DFT results

WC run on BaSnGe3O9 (P-6c2) finished: hole mass (harmonic mean over directions) = 4.044 m_e
MACE-MPA-0 (machine-learned potential) run on SnGeSi6 (Pm) finished: formation energy = 0.1 eV per atom
HSE06@PBE run on Al3B4N7 (Cm) finished: computed smallest direct gap = 4.651 eV
r²SCAN run on cubic perovskite SrHfO3 finished: mean electron effective mass = 0.48 electron masses
r²SCAN run on VMn2Hf (Fm-3m) (remark: doubtful) finished: elastic Debye temperature = 256.2 K
GFN1-xTB (tight binding) run on zirconium tin platinum selenide (Zr2SnPtSe8), free-standing 2D crystal finished: computed band gap = 0.2 eV
SevenNet-0 (machine-learned potential) run on scandium indium aluminum nitride (Sc2In2Al3N7) (R3m), -1.5% biaxial strain in the (0001) plane finished: energy relative to the unstrained cell = 6.307 meV/atom, mean in-plane stress, positive in tension = -6.510 GPa
HSE06@PBE run on PbF2 (Fm-3m), -2.4% biaxial strain in the (001) plane finished: computed smallest direct gap = 5.774 eV [lab value: unstrained PbF2 (cubic, Fm-3m): band gap = 5.0 eV]
SevenNet-0+D3(BJ) (machine-learned potential) run on scandium aluminum oxide (ScAlO3) (R3c) finished: lowest optical phonon at the zone centre (negative if imaginary) = 233.8 cm⁻¹
HSE06@PBE run on Cd6S2SeTe3 (Cm), +2% biaxial strain in the (001) plane, other dimensions held finished: computed band gap = 1.3 eV
GGA-PBEsol run on MnVC2 (P-6m2) finished: volume = 8 Å³ per atom
GGA-PBE run on B2 YZn (Pm-3m) finished: bulk modulus = 59 GPa [lab value: bulk modulus = 62 GPa]